Q: What does MACE-MPA-0 (machine-learned potential) give for CdCu₃S₂Se₂ (P3m1, #156) (at p = 8 GPa)?
A: The Hill shear modulus is 8.01 GPa, the aggregate Young's modulus Y (VRH) is 23.38 GPa, the elastic stiffness coefficient c11 is 104.2 GPa, the elastic stiffness coefficient c12 is 95.49 GPa, the elastic stiffness coefficient c13 is 86.57 GPa and the elastic stiffness coefficient c33 is 135.8 GPa.

Task: estimate the DFT-PBE result for BN₄ScY₂ (I4/mmm, #139).
Answer: elastic stiffness coefficient c44 78.57 GPa